Compound	System	Functional	Maximum attractive force on the departing S atom [eV/Å]	Sulfur height increase Δh at peak force [Å]	Angle between the flight direction and the surface normal as the S comes clear [deg]	Lateral translational energy of S upon detachment from the surface [eV]	Kinetic energy Ek of the slab as the sulfur atom comes free of the surface [eV]	Greatest atomic displacement in the substrate at the instant the recoiling S escapes [Å]
clean Cu(110) + 2.8 S/nm²	recoil ejection of S from the surface, 5.594 eV S recoil perpendicular to and away from the surface, outermost site, 5 S–Cu surface bonds, cell area 0.72 nm², 0 K, one run	r²SCAN molecular dynamics	3.13	1.14	0	0.00	0.15	0.19